When the +2% strained Br-Si-NH-Si-F dimer structure is calculated with Quantum ESPRESSO (PBE, equivalent core), the Si 2p shift of the right atom is 1.56 eV.